Computed values

RPBE predicts that the bcc W(110) / 7 atomic planes of Ta-terminated rock-salt TaN(111) / fcc Cu(111) junction (lowest layer named first, shared in-plane supercell holding 10:9:12 surface cells, peak strain 4.1%, angle between close-packed rows across the lower interface 0°, across the upper 29°) (remark: the same calculation in r2SCAN missed its lab check; an idealized interface; a lower structure may exist) has a W_ad of the W(bottom)/TaN interface of 5.71 J/m2 and a W_adh (TaN/upper Cu) of 3.20 J/m2. RPBE//r2SCAN+rVV10 predicts that the ligand transfer F* + Zn(C2H5)2 → C2H5* + ZnF(C2H5), which hands C2H5 to a top Hf atom (originally bonded to 5 F and 1 O) on amorphous HfO2 surface with an F coverage of 6.7 nm⁻² (lateral cell area of 1.19 nm²) (remark: r2SCAN+rVV10 missed its lab check on barriers; a higher saddle may lie on the way; one patch of a glass that a learned potential made; the barrier may be largely the molecule's release from another site; the surface is metastable, as it has a lower form) has a barrier height measured from the adsorbed state of 1.04 eV, a ΔE_TS (relative to the separated reactants) of 1.54 eV, a transition-state energy relative to the adsorbed products of 0.60 eV and an effective activation energy E_a,eff (largest uphill climb from any state to a later one, desorption included) of 1.54 eV. harmonic transition-state theory on RPBE//rev-vdW-DF2 predicts that the reaction AlFI2* → AlI2* + F* on Al/Ni-terminated NiAl(110) has a log10 k_b (s⁻¹ per site, unit coverages) at 300 °C of 11.5 and a log₁₀ of the surface reaction probability per collision from the gas phase at 300 °C of -1.5. r2SCAN+rVV10 gives O-deficient, La-doped monoclinic Hf0.5Zr0.5O2 (P21/c), 6.25% of cation sites holding La and 1.56% of O sites empty for charge neutrality (ε_xx = ε_yy = +3% referred to the polar phase's (001) plane, this phase's own lowest-energy orientation, one SQS realization, Hf15Zr15La2O63) a Z*(La), mean of 4.31 e, a Z*(Hf), mean of 5.15 e, a Z*(Zr), mean of 5.22 e and a Z*(O), mean of -2.61 e.